DFT results

| Compound | Space group | Functional | Intraband plasma frequency [eV] | RMS Fermi velocity [×10⁵ m/s] | ρ_0 × λ [×10⁻¹⁶ Ω m²] | Smallest principal plasma frequency [eV] | Largest principal value of ω_p [eV] | Figure of merit ρλ along the optimal transport axis [×10⁻¹⁶ Ω m²] |
|---|---|---|---|---|---|---|---|---|
| PuGa6 | P4/nbm | r2SCAN meta-GGA | 3.01 | 4.01 | 23.8 | 2.08 | 3.38 | 19.6 |